DFT results

| Crystal | Space group | Case | Method | Remark | Harm. freq. [cm^-1] |
|---|---|---|---|---|---|
| dimerized Si(100) slab (2×1 reconstruction, one terminal H per dimer atom) | - | band of the umbrella of CH3 bonded to C (one mode per cell) at the reacting site after the step Si-H* + Si(nPr)(OMe)3 → Si-Si(nPr)(OMe)2* + MeOH, 1.2 nm² supercell | r2SCAN+rVV10 | the product may have lower forms | 1390 |
| (101) surface of α-cristobalite SiO$_{2}$ with 4.9 Q³ silanols/nm² | - | band of the symmetric Mo-Cl stretch of Cl bonded to Mo (one mode per cell) at the reacting site before the step O-MoCl4* + H2O + H2O → O-MoCl3(OH)* + HCl + H2O (earlier: MoCl5 binds at O-H and loses Cl as HCl), 1.6 nm² supercell | r2SCAN+rVV10 | such values missed their lab check in r2SCAN+rVV10 | 402 |
| hydroxylated m-HfO$_{2}$($\bar{1}$11) surface (OH coverage: 2.3 nm⁻² terminal, 2.3 nm⁻² bridging) | - | band of the torsion of OH bonded to Hf (mixed with the Hf-O stretch of OH bonded to Hf; one mode per cell) at the reacting site before the step O-H* + SiMe2(NMe2)2 → O-SiMe2(NMe2)* + HNMe2, 1.3 nm² supercell | PBEsol | such values missed their lab check in r2SCAN+rVV10 | 537 |
| β-N$_{4}$Si$_{3}$ | P6$_{3}$/m | pair made of O on the N site and the Si vacancy, charge -3, Cs symmetry, local vibrational mode: the only one found about its light atoms, in a phonon gap | PBEsol at r2SCAN's lattice | its lab check passed, but had no case like this; further local modes may be missing; may lie within the host's longitudinal optical band | 747 |
| alpha-Al2O3 | R-3c | C on Al's site next to C on O's site, charge -1, C1 symmetry, local vibrational mode: the 3rd highest of 3 | PBEsol at r2SCAN's lattice | its lab check passed, but had no case like this; may lie within the host's longitudinal optical band | 905 |